Simulation summary

MgNiTh2N4 (Pmm2)
functional: rev-vdW-DF2
N(E) within ~0.2 eV of E_F: 0.243 states/eV per atom

Cr3Si-type Nb₃Rh, -1% [110] uniaxial strain
functional: DFT-r2SCAN
N(E) within ~0.2 eV of E_F: 0.662 states/eV per atom
energy difference ΔE with respect to the unstrained lattice: 1.155 meV per atom
σ_uniaxial (tensile > 0): -2.168 GPa

C1 Ge7 (Cm, monoclinic), constrained to the Si₇C lattice
functional: DFT-PBEsol
N(E) within ~0.2 eV of E_F: 0.114 states/eV per atom

Cu1 Ni2 Si1 (I4/mmm, tetragonal)
functional: DFT-r2SCAN
N(E) within ~0.2 eV of E_F: 0.494 states/eV per atom
average electron speed at the Fermi level: 5.313 10⁵ m/s

ordered Sn₀.₂₅Si₀.₇₅ (Pmma, orthorhombic)
functional: DFT-r2SCAN
N(E) within ~0.2 eV of E_F: 0.087 states/eV per atom

Ni2 Pt7 (P-31m, trigonal), under 5 GPa pressure
functional: PBEsol+SOC
N(E) within ~0.2 eV of E_F: 1.631 states/eV per atom
highest spin moment of any atom: 0.737 Bohr magnetons
magnitude of the largest atomic orbital magnetic moment: 0.119 Bohr magnetons

ordered HgGe₀.₅Sn₀.₅Bi₂ (I-4, tetragonal)
functional: DFT-PBEsol
N(E) within ~0.2 eV of E_F: 0.197 states/eV per atom

Ge1 Nb1 Ni1 (P6₃mc, hexagonal), constrained to the ZrNiGe lattice
functional: WC
N(E) within ~0.2 eV of E_F: 0.674 states/eV per atom